GaAl3N2P2 in P3m1, -0.75% biaxial strain in the (11-20) plane by DFT (PBEsol) → E_strain 1.266 meV/atom, avg. in-plane stress (+ = tension) -1.674 GPa
Zr-Li compound Zr4Li in #12 by DFT (PBEsol) → DOS within ~0.2 eV of EF 1.048 states/eV per atom
Ba-Mg-Au compound BaMgAu in #189, +1.5% uniaxial strain along [11-20] by r2SCAN meta-GGA → volume 29.4 A^3/atom
Ta-Ti compound Ta5Ti3 in #229 by HSE06 hybrid DFT → theoretical band-gap energy 0.00 eV
Sr3ZrTi2O9 in P-3m1, on the lattice of Ba3ZrTi2O9 by GW (G0W0 from HSE06) → theoretical lowest direct band-gap energy E_dir 4.317 eV
CsRb3Gd4S8 (cesium rubidium gadolinium sulfide) in #166 by DFT (PBEsol) → volume 27.5 A^3/atom
Ti-Ni compound TiNi5 in #65, +1.5% biaxial strain in the (001) plane, other dimensions held by r2SCAN meta-GGA → DOS within ~0.2 eV of EF 1.079 states/eV per atom, E_strain 7.086 meV/atom, avg. in-plane stress (+ = tension) 6.506 GPa
D03-ordered triiron aluminide, -3.6% uniaxial strain along [111] by DFT (PBEsol) → magnetic moment 1.40 μ_B/atom [experimental value: unstrained Fe3Al (Fm-3m): saturation moment per atom 1.3 μB]
C6Cl4S4 in #14, +2.4% uniaxial strain along [001], other dimensions held by SevenNet-l3i5+D3(BJ) (machine-learned potential) (remark: doubtful: it relaxed to a cell whose proportions differ from the given one's by over 8%) → E_strain 0.470 meV/atom, stress along the uniaxial loading direction (positive for tension) 0.307 GPa
Sc2InTe (scandium indium telluride) in #166 by MACE-MPA-0 (machine-learned potential) → enthalpy of formation -0.70 eV atom⁻¹
CaNbO2 (calcium niobium oxide) in #166 by r2SCAN meta-GGA → enthalpy of formation -2.37 eV atom⁻¹
Pd-Ag-Zn-In compound PdAgZnIn in #216 by DFT (PBEsol) → bulk modulus B0 126 GPa